a Si dangling bond (backed by two Si and one O) near the interface of HfO2 on Si(001), 0.6 Å into the Si from interface 2, the lower (001) face of Si against HfO2, total charge -1, reaction: Si-H + H in a bond of the channel → bare Si + H2 by HISS (remark: one path at one site in one model; the bonds that change differ from those named; an end point may not be fully relaxed; the reactants have a lower arrangement; the same calculation in HSE06 missed its lab check) → energy of the initial state relative to the neutral dangling bond alone, H2 in the gas and an electron at the conduction edge of Si -0.18 eV